Simulation summary

[r2SCAN+D4] monoclinic Bi₂IBr [C2/m, no. 12]: interchain binding energy = 206 meV/Å, dispersion-uncorrected chain binding energy Eb = 78 meV/Å
[r2SCAN+D4] orthorhombic PSCl [Ama2, no. 40]: interchain binding energy = 81 meV/Å